First-principles data

m-HfO2 (-111) slab in vacuum (P21/c, 6 cation layers), clean slab by r2SCAN+rVV10 (remark: not checked against measurements) -> surface formation energy (mean of both faces) 1.50 J m⁻², total energy relative to the bulk m-phase (P21/c) 340.8 meV per cation, absolute difference in E_vac between the top and bottom surfaces 0.00 eV
freestanding Hf0.5Zr0.5O2 membrane with (001) faces and 4 cation layers, derived from the tetragonal P42/nmc polymorph, Miller indices referred to a 3.6 × 3.6 × 5.2 Å cell, alternating Hf and Zr planes, clean surface by HSE06 on r2SCAN+rVV10 geometries (remark: not checked against measurements; it may have no barrier to the lower form; only metastable) -> surface formation energy (mean of both faces) 1.28 J m⁻², total energy relative to the bulk m-phase (P21/c) 637.2 meV per cation, absolute difference in E_vac between the top and bottom surfaces 0.00 eV
m-ZrO2 (-111) slab in vacuum (P21/c, 2 cation layers), surface loading of 4 H2O for every 44 Å² of each face by LDA on r2SCAN+rVV10 geometries (remark: the same calculation in r2SCAN+rVV10 missed its lab check) -> surface formation energy (mean of both faces, relative to the crystal and free H2O at 0 K) -0.80 J m⁻², E_ads per H2O on the clean slab (negative if exothermic) -1.429 eV